{"compound": "tetragonal AgAuMn", "space_group": "I4mm", "system": "(110) facet, 4.7 Å thick", "method": "DFT-HSE06", "net magnetization [Bohr magnetons per atom]": 1.58}
{"compound": "tetragonal Au4Cu5Ni", "space_group": "P4/mmm", "system": "(101) facet, 11.0 Å thick", "method": "BEEF-vdW", "remark": "doubtful: it includes the strain energy of another functional's geometry", "specific surface energy [J/m2]": 1.16}
{"compound": "tetragonal Mg2Pt3Ta", "space_group": "P4/mmm", "system": "Zn-on-Mg substitution, site fraction 1/8", "method": "rev-vdW-DF2", "average DOS within approximately ±0.4 eV of the Fermi level [states/eV per atom]": 0.416}
{"compound": "monoclinic Ag2Co2Cu3", "space_group": "Cm", "system": "Au-on-Ag substitution (next to 4 Ag, 5 Co and 3 Cu), site fraction 1/10", "method": "HSE12s", "remark": "doubtful: the run may have ended in a false, metastable or unconverged electronic or spin state", "spin polarization around the Fermi energy [%]": -15.76, "cell spin magnetic moment [Bohr magnetons]": 19.65, "highest spin magnetic moment among all atomic sites [Bohr magnetons]": 2.056}
{"compound": "ScNi2In", "space_group": "Fm-3m", "method": "DFT-PBEsol", "average DOS within approximately ±0.4 eV of the Fermi level [states/eV per atom]": 0.661}
{"compound": "B4Mn", "system": "slab model of the (010) surface, thickness of about 11 Å, with substitution of the outermost B by Ga", "method": "DFT-PBEsol", "remark": "doubtful", "average DOS within approximately ±0.2 eV of the Fermi level [states/eV per atom]": 0.324}
{"compound": "rhombohedral ordered CaMg0.5Zn1.5", "space_group": "R-3m", "system": "Ga-on-Zn substitution, site fraction 1/12", "method": "r2SCAN+SOC", "average DOS within approximately ±0.4 eV of the Fermi level [states/eV per atom]": 0.531}
{"compound": "tetragonal Ba3Lu2O6", "space_group": "I4/mmm", "system": "(101) facet, 12.6 Å thick", "method": "DFT-HSE06", "CBM depth below vacuum [eV]": 1.07}
{"compound": "tetragonal Ru3V2Zr", "space_group": "P4/mmm", "system": "(110) facet, 8.4 Å thick", "method": "rev-vdW-DF2", "average DOS within approximately ±0.2 eV of the Fermi level [states/eV per atom]": 1.209}
{"compound": "KCeS2", "space_group": "R-3m", "system": "La substituting for Ce, 1 in 7", "method": "DFT-PBEsol", "calculated largest gap near E_F [eV]": 2.265, "calculated highest occupied to lowest unoccupied eigenvalue gap [eV]": 0.017}
{"compound": "CaGe4O9", "space_group": "C2", "method": "DFT-PBEsol", "remark": "doubtful", "direction-averaged hole mass m_h (harmonic mean) [m_e]": 3.907}
{"compound": "PdAuSn", "space_group": "I4mm", "system": "(110) surface, 15.0 Å film", "method": "DFT (LDA)", "remark": "doubtful: it includes the strain energy of another functional's geometry", "specific surface energy [J/m2]": 0.77}
{"compound": "monoclinic AgF4Mg", "space_group": "P21/c", "method": "DFT-r2SCAN", "average DOS within approximately ±0.4 eV of the Fermi level [states/eV per atom]": 0.296}
{"compound": "tetragonal MgPd5Zn2", "space_group": "I4/mmm", "system": "(100) facet, 8.2 Å thick", "method": "BEEF-vdW", "calculated E_gap [eV]": 0.00}
{"compound": "tetragonal Pt2RhZn4", "space_group": "I4/mmm", "method": "DFT-PBEsol", "elastic constant C33 [GPa]": 189.3, "elastic constant C44 [GPa]": 92.65, "Poisson's ratio from the Hill-averaged bulk and shear moduli": 0.338}
{"compound": "hexagonal AsLaPt", "space_group": "P-6m2", "system": "Ba-on-La substitution, site fraction 1/12", "method": "MS-PBEl", "remark": "doubtful: it includes the strain energy of another functional's geometry", "ΔE_sub [eV]": 1.27}